DFT results

According to transition-state theory on HSE06-D3(BJ)//r2SCAN+rVV10, the reaction O-H* + HfI4 → O-HfI3* + HI at a full inhibitor layer of butanethiol (bound by BuSH + OH* → C4H9S* + H2O; 3.3 per nm²) on amorphous HfO2 with 6.7 OH per nm² (1.19 nm² cell, gas at 10 Pa) (remark: not checked against measurements; one patch of a glass that a learned potential made; with estimated vibrations) has a log10[k(250 °C)/s⁻¹] for the adsorbed precursor state reacting of -1.2.